DFT results

Task: estimate the optB88-vdW result for ordered Hf0.5Zr0.5S0.5Se1.5 (P3m1).
Answer: cell volume per atom 25 Å3/atom

Q: What does PET-OMat-S+D3(BJ) (machine-learned potential) give for cinnabar (HgS) (P3221) (-2% biaxial strain in the (0001) plane)?
A: The wavenumber of the lowest-lying optical phonon at the Brillouin zone centre (negative if imaginary) is 37.14 cm⁻¹.

Q: What does MACE-MPA-0 (machine-learned potential) give for ordered Hf0.5Ti0.5N (P-6m2)?
A: The wavenumber of the lowest-lying optical phonon at the Brillouin zone centre (negative if imaginary) is 179.7 cm⁻¹.

Q: What does r²SCAN give for a 2D sheet of BiSbSe3 (+1% in-plane biaxial strain) (remark: doubtful)?
A: The E_vac − E_CBM is 5.1 eV.

Q: What does PET-OMat-S (machine-learned potential) give for Nb5C2N3 (R-3m)?
A: The Hill shear modulus is 123.7 GPa, the Young's modulus (Voigt–Reuss–Hill average) is 323.2 GPa, the c11 is 428.7 GPa, the c12 is 181.2 GPa, the c13 is 221.0 GPa and the c33 is 401.5 GPa.

Task: estimate the PBEsol result for InGaAlP3 (Imm2) (fixed InGaAlAs3 cell).
Answer: orientationally averaged effective hole mass (harmonic average) 0.163 m₀

Task: estimate the PBEsol result for a sheet of ScTeCl.
Answer: calculated band gap 2.0 eV

Q: What does PBE give for ordered Sc0.8In0.2N (Immm) (biaxially strained by -0.8% in the (010) plane)?
A: The orientationally averaged effective hole mass (harmonic average) is 0.467 m₀, the energy difference ΔE with respect to the unstrained lattice is 1.947 meV/atom and the mean in-plane stress σ∥ (positive = tensile) is -3.160 GPa.

Q: What does PBEsol give for TiVO4 (P-421m) (uniaxial [110] strain of -1%)?
A: The lattice parameter along the a axis is 4.535 angstrom, the length of lattice vector c is 5.786 angstrom, the density ρ is 4.544 g cm⁻³, the ⟨dNN⟩ is 1.889 angstrom, the minimum distance from Ti to its nearest neighbors is 1.908 angstrom and the d_max from Ti to its first coordination shell is 2.010 angstrom.

Task: estimate the PBEsol result for Co2Cu (P-3m1) (biaxially strained by -1.5% in the (0001) plane).
Answer: lattice parameter along the a axis 2.428 angstrom, length of lattice vector c 6.160 angstrom, density ρ 9.582 g cm⁻³, ⟨dNN⟩ 2.400 angstrom, minimum distance from Co to its nearest neighbors 2.387 angstrom and d_max from Co to its first coordination shell 2.536 angstrom

Task: estimate the PET-MAD-S 1.6 (machine-learned potential) result for ordered HfTa0.5Nb0.5C2 (Imma) (Imma-type order, 62% pairs of dissimilar atoms).
Answer: cell volume per atom 12 Å3/atom

Task: estimate the PBE result for Cr3Fe3Ge2 (Amm2).
Answer: mean density of states in a window of roughly ±0.2 eV centred on EF 0.888 states/eV per atom, spin polarization near EF 2.58 % and maximum site-projected spin moment 1.914 μ_B

Task: estimate the PBEsol result for ordered Mo0.5W0.5O3 (Amm2) (biaxially strained by -0.8% in the (001) plane) (remark: doubtful).
Answer: orientationally averaged effective hole mass (harmonic average) 1.534 m₀

Task: estimate the LDA result for ZrSe2 (P42/nmc).
Answer: wavenumber of the lowest-lying optical phonon at the Brillouin zone centre (negative if imaginary) -44.83 cm⁻¹

Q: What does PBE give for Ta2Nb2MoRuN6 (P-6)?
A: The cell volume per atom is 11 Å3/atom.

Q: What does PBE give for Al3B5N8 (C2)?
A: The effective mass of electrons is 1.07 m₀.

Q: What does PBE give for ordered Mg0.4Hg0.6S0.2Te0.8 (Cm) (fixed Mg2Cd3STe4 cell)?
A: The ⟨dNN⟩ is 2.720 angstrom and the Hg-site bond length averaged over the 4 nearest neighbours is 2.817 angstrom.

Q: What does PBE give for TiPtSi2 (Pmn21) (biaxially strained by +3% in the (001) plane)?
A: The d_max from Si to its first coordination shell is 2.711 angstrom and the (001) out-of-plane strain is -2.468 %.

Q: What does Stillinger-Weber (force field) give for HgZn2SeTe2 (P3m1)?
A: The cell volume per atom is 28 Å3/atom.

Task: estimate the PBE result for Si3P4 (P63/m) (at 4 GPa).
Answer: cell volume per atom 21 Å3/atom

Q: What does PET-OMat-S (machine-learned potential) give for ordered K0.5Li0.5Se (P63/mmc)?
A: The cell volume per atom is 27 Å3/atom.

Q: What does PBEsol give for InGa2N3 (P3m1)?
A: The energy relative to the Cm ordering with 50% unlike pairs is 25.35 meV/atom.

Q: What does PBEsol give for ordered TiGe0.5Si1.5 (P2/c) (biaxially strained by -1% in the (001) plane)?
A: The mean density of states in a window of roughly ±0.4 eV centred on EF is 0.357 states/eV per atom, the energy difference ΔE with respect to the unstrained lattice is 3.206 meV/atom and the mean in-plane stress σ∥ (positive = tensile) is -3.602 GPa.

Q: What does PBEsol give for RuFeTe4 (P2/m) ([010] axis strained by +2%, remaining dimensions unchanged)?
A: The energy difference ΔE with respect to the unstrained lattice is 5.395 meV/atom and the σ_uniaxial (tensile > 0) is 3.998 GPa.

Task: estimate the PBEsol result for Ca2ZnMoO6 (I4/m) (fixed Sr2ZnMoO6 cell).
Answer: ⟨dNN⟩ 2.050 angstrom and Ca-site bond length averaged over the 12 nearest neighbours 2.811 angstrom

Q: What does PBEsol+D3(BJ)-ATM give for Ti2CSe2 (I4/mmm) (under 6 GPa) (remark: doubtful)?
A: The mean density of states in a window of roughly ±0.2 eV centred on EF is 0.381 states/eV per atom.

Task: estimate the rev-vdW-DF2 result for FeTaS4 (P-6m2) (+4.5% biaxial strain in the (0001) plane, other dimensions held).
Answer: net magnetization 0.3 μ_B/atom

Q: What does vdW-DF2 give for TiHf2NbO8 (Cmm2) (remark: doubtful: it includes the strain energy of another functional's geometry)?
A: The heat of formation is -3.4 eV per atom.

Measurements on unstrained SnS (orthorhombic, Pnma) find a band gap of 1.11 eV (single crystal, 77 K, indirect, optical absorption).
Task: estimate the GW (G₀W₀@PBE) result for SnS (Pnma) (biaxially strained by +3% in the (100) plane).
Answer: calculated band gap 1.2 eV

Task: estimate the PBE result for ordered MgTe0.25Se0.75 (P-43m).
Answer: effective mass of electrons 0.21 m₀

Q: What does PET-OMat-S (machine-learned potential) give for beta-Sn3N4?
A: The c44 is 19.12 GPa.

Task: estimate the LAK result for Pb2Sn3C5 (C2) (remark: doubtful: the gap is so narrow that the bands may be inverted).
Answer: effective mass of electrons 0.02 m₀